DFT-PBE gives Zn_Pt in PtPdSi2 (No. 31) (with 12.5% zinc) a density of states within about 0.4 eV of the Fermi energy of 0.278 states/eV per atom.
DFT-PBE gives Nb substituting for Mo in TaMo (Cmmm) (25% Nb) a density of states within about 0.4 eV of the Fermi energy of 0.865 states/eV per atom.
DFT-PBEsol gives Li21AlGa13 (R3) a density of states within about 0.4 eV of the Fermi energy of 0.180 states/eV per atom.
LDA (VWN) gives Zr_Ta in TaWMo2 (No. 10) (with 25% zirconium) a density of states within about 0.4 eV of the Fermi energy of 0.512 states/eV per atom.